Computed values

Compound & Space group & Method & Remark & Highest optical phonon frequency at Γ [cm⁻¹] \\
\hline
ZrHfYLiO$_6$ & I-4, No. 82 & SevenNet-l3i5 (machine-learned potential) & without LO-TO splitting & 809 \\